## VNbO$_4$ in Pmma, substitutional tungsten impurity at the niobium site, site fraction 1/4
DFT (r2SCAN) results
total spin magnetic moment of the cell: 7 Bohr magnetons
maximum spin magnetic moment on a single atom: 1.419 Bohr magnetons

## CdHgZn2Te4 in Cm, (010) surface, 4.4 Å film
hybrid DFT (HSE06) results
electron affinity (EA): 3.00 eV

## Sc$_4$InC$_2$S in P$\bar{6}$m2
hybrid DFT (HSE06) results
mean density of states in a window of roughly ±0.2 eV centred on E$_F$: 0.102 states/eV per atom

## W$_6$Si$_3$C$_2$N in P2
hybrid DFT (HSE06) results
E$_{form}$: 0.11 eV/atom

## V2Mo2Si7Ge in Cm
AM05 results
remark: doubtful: it includes the strain energy of another functional's geometry
mixing energy relative to VMoGe$_4$ and VMoSi$_4$ in the Cmme structure: 7.776 meV/atom

## LaRuSbO$_6$(11$\bar{2}$0) surface in P312, film thickness 10.5 Å
hybrid DFT (HSE06) results
electron affinity (EA): 4.36 eV

## TaHfS3Se in Pm, #6
TM results
remark: doubtful: it includes the strain energy of another functional's geometry
E$_{form}$: -1.30 eV/atom

## K2PRb in No. 225, sulfur at the phosphorus position, on 1 of 8 sublattice sites
hybrid DFT (HSE06) results
remark: doubtful
total spin magnetic moment of the cell: 1 Bohr magnetons